[RPBE on rescaled rev-vdW-DF2 geometries] Pd_Rh in RhSi(011) (structure type MnP, Si termination, depth 3.3 Å), indices refer to a cell with b < a < c (remark: the same calculation in rev-vdW-DF2 missed its lab check on pure metals): E_f(Pd_Rh) with respect to solid Pd and Rh = 0.42 eV
[HSE06 on r²SCAN geometries] a-In–Ga–Zn–O with cation ratio In:Ga:Zn = 4:1:1, O atom (bonded to 3 In; 3.30 Å from the defect) at interstitial H (charge +1; as a hydroxyl; nearest metals In at 2.4 Å, In at 2.6 Å, In at 2.7 Å, Ga at 2.8 Å and Ga at 2.8 Å) (remark: such values missed their lab check; a learned potential made the glass; includes a lasting rearrangement of the glass; the sign means little, as η is near 1): C_Q (e²qQ/h) of ¹⁷O = 6.10 MHz
[RPBE on r²SCAN geometries] fluorinated wurtzite ZnO(0001), with 5.6 bridging F per nm², recoil ejection of F from the surface, primary knock-on atom F, 0.01 Å deeper than the outermost atom, 3 F–Zn bonds to the slab, directed along the normal toward vacuum, 1.08 nm² cell, 0 K (remark: not checked against measurements; not converged with the k-mesh): vertical dissociation energy for removing a neutral fluorine atom at fixed geometry = 4.76 eV
[r²SCAN+rVV10] tetragonal (P42/nmc) ZrO2 with N on 1.56% of the anion sites and Cl on 1.56% of the anion sites, stress-free, Zr32O62NCl cell (remark: the tetragonal cell is distorted, and is tetragonal only on average): density (ρ) = 5.997 g/cc, effective frequency of the polar phonons = 200 1/cm
[r²SCAN-D4//ωB97X-D3(BJ)] reactant adduct in the vapor-phase ligand-exchange step Al(C₂H₅)(CH₃)₂ + Zn(C₂H₅)₂ → Al(C₂H₅)₂(CH₃) + Zn(C₂H₅)(CH₃), S = 0 (remark: not checked against measurements): 298 K enthalpy referenced to the isolated reactants = -48.8 kJ/mol
[r²SCAN on r²SCAN+rVV10 geometries] adsorbate-free Cu (100) facet, C atom (bonded to H and 2 C, and to Cu of the surface) of intact adsorbed hexafluoroacetylacetone (enol), surface coverage 0.99 nm⁻²: ground-state q_Bader(C) = -0.13 e, C Bader charge (core-hole state, incl. hole charge) = -1.23 e, number of electrons gained by the adsorbate on core-hole formation from Bader analysis, which overestimates the charge transfer = 0.73
[HSE06 hybrid DFT] Si₂N₂O (space group No. 36), complex formed by the nitrogen vacancy and a boron-for-silicon substitution, lowest-energy structure taken separately for each charge (remark: not checked against measurements): change in defect formation energy at -1.5% volumetric strain under hydrostatic deformation, charge state 0 = -146 meV, change in defect formation energy at +1.5% volumetric strain under hydrostatic deformation, charge state 0 = 146 meV, change in defect formation energy at -2% biaxial strain in the (001) plane for charge state 0 = -228 meV, change in defect formation energy at +2% biaxial strain in the (001) plane for charge state 0 = 188 meV, change in defect formation energy at -1% strain under uniaxial stress along [100], charge state 0 = -51 meV, change in defect formation energy at +1% strain under uniaxial stress along [100], charge state 0 = 41 meV
[r2SCAN meta-GGA] NiSi₂ (space group No. 225), vacancy-assisted cobalt migration, substitutional on the Ni site, paired with a Ni vacancy, chemical potentials limited by the elemental phases or spontaneous vacancy formation, competing compounds neglected (remark: this method missed its lab check; an upper bound; diffusion in real samples may be far faster): Q with thermal equilibrium vacancies (Ni-rich limit) = 5.84 eV, Q with thermal equilibrium vacancies (Si-rich limit) = 5.50 eV
[HSE06 hybrid DFT] zinc-blende GaP, interstitial hydrogen atom, net magnetization 0 μB (q = +1), 1 μB (q = 0), metastable geometry for q = 0 (remark: one charge is never the lowest (negative U)): (0/+1) thermodynamic transition level above the valence band edge = 1.76 eV, (0/+1) thermodynamic transition level below the conduction band edge = 0.50 eV
[r²SCAN on r²SCAN+rVV10 geometries] amorphous sp²-bonded BN, reaction B-N + HBr → B-Br + H-N of one molecule with one B-N bond, lowest found in a search over such bonds (remark: the same calculation in r2SCAN+rVV10 missed its lab check on reaction energies; the glass is a bond-switching model): E(product) − E(empty glass) − E(free molecule) = -1.65 eV
[r²SCAN molecular dynamics] WS₂, recoil event initiated on the tungsten sublattice, 2H stacking, PKA with 6 bonded S, 150-atom cell, 0 K, lattice from r2SCAN+rVV10, launched along [-1 0.52 0.48 0.11] (36° from a bonded neighbour), path 0.9 Å from the W atom 3.0 Å in front: maximum kinetic energy of any atom other than the PKA at a recoil energy of 32.6 eV = 10.4 eV, maximum kinetic energy of any atom other than the PKA at a recoil energy of 35.7 eV = 11.8 eV
[HSE06 hybrid DFT] V_Si near the polar-face nitrided SiO₂–4H-SiC interface, 3.2 Å into the 4H-SiC from interface 1, the Si face, (0001), of 4H-SiC against nitrided SiO2, at a site bonded to 4 C (remark: one site in one model; the defect moves or rebonds away from this site; its rebonding leaves an atom further out short of a bond; a broken-symmetry spin state; this method missed its lab check): effective U for charge state +1 = 0.79 eV, effective U for charge state 0 = 0.41 eV
[transition-state theory on r²SCAN+rVV10] 4H-SiC(0001), with one H on each top Si atom, etch step (*C)3Si• + SF4(g) → (*C)3SiF + SF3(g) (the dangling bond taking F from SF4), 0.98 nm² cell (remark: this method missed its lab check on barriers; on the hexagonally stacked one of this polytype's two terraces; semilocal DFT tends to lower or remove radicals' barriers): base-10 logarithm of the reaction rate in s⁻¹ per unoccupied site, starting from the gaseous reactant at 1 Torr and 25 °C = -0.8, base-10 logarithm of the reaction rate in s⁻¹ per unoccupied site, starting from the gaseous reactant at 1 Torr and 250 °C = 0.7, base-10 logarithm of the reaction rate in s⁻¹ per unoccupied site, starting from the gaseous reactant at 1 Torr and 600 °C = 1.6, log10 of the rate constant in s⁻¹ for reaction from the adsorbed state at 25 °C = 4.8, log10 of the rate constant in s⁻¹ for reaction from the adsorbed state at 250 °C = 8.4, log10 of the rate constant in s⁻¹ for reaction from the adsorbed state at 600 °C = 10.3
[B3LYP-D4/C-PCM with 12 explicit outer waters] [Ni(HO₂)(H₂O₂)(O₂)(H₂O)₃](aq), octahedral, quartet, ligand bound by 2 O and 1 OH, protonated at O ×2 and coordinated O; ligand, in any protonation state: peroxide (remark: a ligand is largely a radical, so the oxidation state is only formal): average distance between Ni and the ligand's coordinating O = 2.037 angstrom, mean bond length from Ni to the ligand's OH = 2.194 Å, Ni–water bond distance (avg.) = 2.108 angstrom, hydrogen-bond number NHB (donor: solute, acceptor: outer waters) = 7, nHB accepted from outer-shell waters = 5
[DD-PBE0 on r²SCAN geometries] an extra Ga atom in amorphous La2O3, mean over cells' lowest sites (remark: not checked against measurements; a learned potential made the glass; charge or spin leaves the guest in some cells; this method may prefer other sites; a charge between them is left out, as it didn't stay on the guest): (+1/+3) thermodynamic transition level above the valence band edge = 3.72 eV
[ωB97M-V/C-PCM//B3LYP-D4 with no outer waters and a literature proton hydration energy] ionization of [Pt(C₂O₄)(H₂O)₂] in water to its conjugate base [Pt(C₂O₄)(OH)(H₂O)]⁻ and H⁺, ligand, in any protonation state: oxalate (remark: the same calculation in ωB97M-V/SMD missed its lab check): acid dissociation constant (pKa) at 25 °C = 1.5
[rev-vdW-DF2] (2×1)-reconstructed Si₀.₅Ge₀.₅(100) surface with each dimer atom capped by a single H, band of the C-H stretch of CH2 bonded to C and N (the higher in wavenumber of 2 such; 2 modes per cell) at the reacting site after the step Si-H* + Hf(NEtMe)4 → Si-Hf(NEtMe)3* + HNEtMe, simulation cell of 1.2 nm² (remark: one random arrangement of the alloy; the product may have lower forms): avg. bond length (stretching bonds) = 1.105 angstrom
[r²SCAN molecular dynamics] fluorinated monoclinic HfO2(-111), with 18.3 F per nm², then modified (O replaced by 2 F: 2.3 per nm²), recoil ejection of HfF4 from the surface, HfF₄ incl. shared ligands, outward surface-normal recoil of 10.42 eV (one trajectory), 3 Hf-F, 2 F-Hf surface bonds, Hf 1.52 Å below the top atom, 1.31 nm² cell, 0 K (remark: may be off, as the trajectory didn't conserve energy well): rise in potential energy 286.74 fs into the simulation = 4.86 eV, rise in potential energy 398.74 fs into the simulation = 6.60 eV, rise in potential energy 436.27 fs into the simulation = 6.16 eV
[optB88-vdW//rev-vdW-DF2] adsorbed C₂H₂ on Al-terminated Ni₂Al₃(101̄1) (remark: the same calculation in rev-vdW-DF2 missed its lab check): adsorption energy ΔE_ads (exothermic negative) = -2.95 eV, formation energy relative to CH₄(g) and H₂(g) = 1.48 eV
[r²SCAN on r²SCAN+rVV10 geometries] a-Sc₂O₃, one He atom (remark: not checked against measurements; a learned potential made the glass; in some cells a lower path may be missing): permeation energy barrier ΔE_perm (top of the easiest pathway through the glass, with the free gas as zero), median value for 5 cells = 1.74 eV, migration barrier from the lowest-energy site to the highest saddle point on the most favorable path through the glass, median across 5 simulation cells = 1.16 eV
[ωB97X-D3(BJ)] prereaction complex for gas-phase formation of W(HCOO)(CH₃)₅ and CH₄ from W(CH₃)₆ and HCOOH by protonolysis, S = 0: relative entropy at 298 K and 1 bar (vs. separated reactants) = -190.0 J/(mol K), overall charge on the first reactant's atoms by Hirshfeld (stockholder) partitioning = -0.19 e
[r²SCAN+rVV10] ethyl mercaptan adsorbed on a bare ZrN(100) surface, molecularly adsorbed at 0.73 per nm² (remark: this method missed its lab check): adsorbate binding energy Eb (more negative = stronger binding) = -0.96 eV
[rev-vdW-DF2] COOH* → CO₂* + H* on the Si/Ti-terminated C54-TiSi₂(131) surface (lattice parameters a < b < c) (remark: this method missed its lab check): activation barrier relative to the adsorbed reactant = 0.43 eV
[harmonic transition-state theory on optB88-vdW//rev-vdW-DF2] elementary step cyclo[C(CH₃)(SiI)CHCHCHCH]* → cyclo[C(CH₃)(Si)CHCHCHCH]* + I* on ScSi(010) (Sc/Si termination, lattice parameters c < a < b) (remark: the same calculation in rev-vdW-DF2 missed its lab check on barriers): base-10 logarithm of the forward reaction rate constant in s⁻¹ at 200 °C = 12.4, base-10 logarithm of the forward reaction rate constant in s⁻¹ at 300 °C = 12.4, base-10 logarithm of the forward reaction rate constant in s⁻¹ at 400 °C = 12.4, common logarithm of the rate constant of the back reaction in s⁻¹ per site, at 300 °C and unit coverages = -9.9
[ωB97M-V/SMD//B3LYP-D4] first transition state for Si–O bond cleavage in Si(OH)₂F-OSi(OH)₃ (SiO₂ cluster model) by HF in water, 2 further explicit waters, etchant at 1 mol/L, associative path; at this point: Si-F forms and H transfer: WBI(Si–O_leaving) = 0.69, IAO atomic charge at the Si centre = 1.97 e, net atomic charge of the leaving O from IAO population analysis = -1.02 e, Wiberg bond order (WBO) of the forming silicon–fluorine bond = 0.22
[RPBE] Hf diffusion along the coincidence interface of Rh(111) with Al-terminated α-Al2O3(0001), matched at 3:1 surface cells, rotated by 30°, Al2O3 strained by -2.2% and -2.2% (remark: the same calculation in r2SCAN missed its lab check; an idealized interface; the cell's two interfaces act on each other across the thin layer): Em(Hf_Rh–V_Rh) along [1̄01] = 1.75 eV, Em(Hf_Rh–V_Rh) along [12̄1] = 1.75 eV
[r²SCAN+rVV10] T-phase (P4mm) BaTiO₃ (001) layer between two grounded Pt (001) contacts, single-domain BaO-terminated slab at -3% biaxial misfit strain, 17 cation layers thick, fcc Pt constrained to the slab's in-plane lattice, abrupt contacts (remark: not checked against measurements): out-of-plane polarisation P⊥ (film-centre structure, zero field) = 54.5 μC/cm², D-field in the middle of the film = 54.9 μC/cm², out-of-plane strain εzz in the middle of the film (vs. bulk at the same in-plane lattice constants) = 0.4 %, bulk ⟨Δz⟩ (mean out-of-plane polar cation–anion offset) = 0.24 angstrom
[optB88-vdW on rev-vdW-DF2 geometries] bare NiAl(110) surface, ordered monolayer of the thiol C8H18S (R-SH → RS* + ½ H2, R = octyl), grafting density 3.46 molecules/nm², 2 per simulation cell (remark: not checked against measurements; noisy by about 0.05 eV): work function Φ of the uncoated substrate = 4.89 eV
[r²SCAN on HSE06 geometries] wurtzite AlN, complex formed by the nitrogen vacancy and a boron-for-aluminum substitution, q = +2, S = 1/2, approximate Cs symmetry: net unpaired spin on all aluminum atoms combined = 0.68 electrons, net unpaired spin on all boron atoms combined = 0.03 electrons, net unpaired spin on all nitrogen atoms combined = 0.29 electrons
[r²SCAN+rVV10 on r²SCAN geometries] Ir (space group Fm-3m), cleavage through a sheet of Sn on Ir sites in the (111) plane, 3.91 Sn per nm² or 1 per 4 primitive cells of the plane, neutral cell, cut between atomic planes 2.22 Å apart (remark: not checked against measurements): change in rigid work of separation per Sn atom relative to the pure crystal = -1.28 eV, maximum traction under rigid separation (estimated at the r2SCAN peak-traction opening) = 38.2 GPa, relative change in maximum cleavage stress with respect to the pristine crystal, estimated at the separation where the r²SCAN traction peaks = -15.3 %
[HSE06 hybrid DFT] near-interface Ge dangling bond backed by three Ge, GeO₂ on Ge(111), depth in Ge = 0.8 Å, relative to interface 2 (remark: one site in one model; this method failed its lab check on Si and SiC): 0/-1 trap level above the germanium valence band edge = 0.16 eV, trap level depth Ec − Et for the 0/-1 transition, relative to Ec of germanium = 0.50 eV, ε(0/-1) − E_VBM, a-GeO₂ = 3.69 eV, thermodynamic transition level (0/-1), energy below the conduction band minimum of amorphous GeO₂ = 1.50 eV
[DD-r²SCAN] theta-Al₂O₃ (space group No. 12), complex formed by a hafnium-for-aluminum substitution and a gallium-for-aluminum substitution, lowest-energy structure taken separately for each charge (remark: not checked against measurements): min eig(Pij), elastic dipole tensor, q = +1, EF − E_VBM = 0 (positive for expansion) = 15.6 eV, median eigenvalue of Pij for q = +1 and EF = Ev (positive = lattice expansion) = 18.3 eV, highest principal component of the elastic dipole tensor, P_max (charge state +1, Fermi level at the valence band maximum, positive for expansion of the host) = 20.6 eV